DFT results

Crystal, Functional, Remark, "d(Si_ads–Rh_surf), shortest [Å]", Length of the Si–Si bond in the adsorbed state [Å], Intra-adsorbate Si–H bond length [Å]
Rh(100) with adsorbed SiHSi, rev-vdW-DF2, an adsorbate has partly split, 2.31, 2.89, 1.50